With PBE+D3(BJ), we obtain for an ultrathin sheet of monoclinic Bi2Sb2SeTe5 in Pm, no. 6 (1 layer) (remark: doubtful) an electron affinity of 4.44 eV.

Calculations on a rhombohedral ZnSiN2(11-20) slab in R3m, no. 160 (4.6 Å film) with HSE06@PBE yield an electron affinity of 4.20 eV.

Calculations on an antifluorite Li2S(110) slab in Fm-3m, no. 225 (6.0 Å film) with RPBE yield an electron affinity of 1.52 eV.

With WC, we obtain for the (100) surface of Mg3F2Br4 in I4/mmm (3.9 Å film) an electron affinity of 3.85 eV.

With DFT-PBEsol, we obtain for the (010) surface of YSc2N3 in Immm (4.6 Å film) an electron affinity of 2.72 eV.

With PBE+D3(BJ), we obtain for an ultrathin sheet of trigonal WSSe in P-3m1, no. 164 (4 layers) an electron affinity of 3.59 eV.

Calculations on an ultrathin sheet of InTe with DFT-PBE yield an electron affinity of 3.91 eV.

With DFT-HSE06, we obtain for a zinc-blende GaSb(110) slab (17.3 Å film) an electron affinity of 3.75 eV. In experiments on the (110) surface of GaSb (F-43m), the electron affinity is 4.06 eV (single crystal, (110) face, photoelectric threshold minus gap).

With PBE+D3(BJ), we obtain for the (0001) surface of beta-Sn3N4 in P63/m (6.9 Å film) an electron affinity of 5.40 eV.

With DFT-PBE, we obtain for a rhombohedral In4AlAs5(11-20) slab in R3m, no. 160 (8.6 Å film) an electron affinity of 4.06 eV.

With DFT-PBE, we obtain for a sheet of ZnHgTi2O4Cl4 (remark: doubtful) an electron affinity of 5.41 eV.

With PBEsol+D3(BJ), we obtain for an ultrathin sheet of rhombohedral Bi2Te3 in R-3m, no. 166 (2 layers) an electron affinity of 4.29 eV. When Bi2Te3 (R-3m) is measured, the electron affinity is 5.2 eV.

With DFT-PBE, we obtain for an ultrathin sheet of monoclinic Sb4Se3Te3 in C2/m, no. 12 (1 layer) an electron affinity of 4.29 eV.

With DFT-PBE, we obtain for the (0001) surface of Sc2O3 in P-3m1 (5.5 Å film) an electron affinity of 3.13 eV.

With DFT-r2SCAN, we obtain for an ultrathin sheet of HfZr2S6 an electron affinity of 5.23 eV.

With PBE+D3(BJ), we obtain for a sheet of Ga2TeS (remark: doubtful) an electron affinity of 4.38 eV.

Calculations on the (100) surface of LiSiNO in Pca21 (5.2 Å film) with DFT-r2SCAN yield an electron affinity of 2.01 eV.

Calculations on a slab cut parallel to the (10-10) plane of MgTe (about 7 Å thick, with Se for the outermost Te) with DFT-HSE06 yield an electron affinity of 3.78 eV.

With DFT (LDA), we obtain for the (0001) surface of ilmenite-type MgGeO3 in R-3 (4.6 Å film) an electron affinity of 2.22 eV.

Calculations on a slab cut parallel to the (110) plane of InP (about 8 Å thick, with N for the outermost P) with HSE06@PBE yield an electron affinity of 5.07 eV.

Calculations on a sheet of ZrPt2Se2S4 with DFT (LDA) yield an electron affinity of 4.94 eV.

With DFT (LDA), we obtain for an ultrathin sheet of rhombohedral InSbSe3 in R3m, no. 160 (1 layer) (remark: doubtful) an electron affinity of 4.64 eV.

With DFT-PBEsol, we obtain for an ultrathin sheet of Pt4S4TeSe3 (remark: doubtful) an electron affinity of 4.95 eV.

Calculations on an ultrathin sheet of monoclinic CrPS4 in C2/m, no. 12 (2 layers) with DFT (LDA) yield an electron affinity of 5.29 eV.

With MS2, we obtain for an orthorhombic ZrSnSe4(110) slab in Imma, no. 74 (8.2 Å film) an electron affinity of 5.49 eV.

With DFT-PBEsol, we obtain for a R8 Ge(11-20) slab (12.5 Å film, hydrogen-capped) an electron affinity of 4.02 eV.

With PBEsol+U, we obtain for a slab cut parallel to the (001) plane of PbS (about 15 Å thick, with Sn for the outermost Pb) an electron affinity of 4.04 eV.

Calculations on the (010) facet of brookite (TiO2) (13.8 Å film) with WC yield an electron affinity of 5.63 eV. Experiment gives TiO2 (phase not stated) an electron affinity of 4.1 eV (from conduction band minimum versus vacuum).

Calculations on a trigonal Ga2AsSb(11-20) slab in P3m1, no. 156 (8.4 Å film) with DFT-PBE yield an electron affinity of 3.84 eV.

With rev-vdW-DF2, we obtain for an ultrathin sheet of orthorhombic InBr in Cmcm, no. 63 (2 layers) an electron affinity of 3.16 eV.

With rev-vdW-DF2, we obtain for an ultrathin sheet of rhombohedral GeSb2Se2Te2 in R3m, no. 160 (1 layer) (remark: doubtful) an electron affinity of 5.61 eV.

With HSE06@PBE, we obtain for an orthorhombic HfZrO4(100) slab in Pmmn, no. 59 (3.6 Å film) an electron affinity of 1.87 eV.